Simulation summary

Compound; System; Functional; Lattice parameter a [angstrom]; Unit-cell edge c [angstrom]
layered hexagonal ZnS, held flat; no applied stress or strain; PBEsol; 3.945; 5.685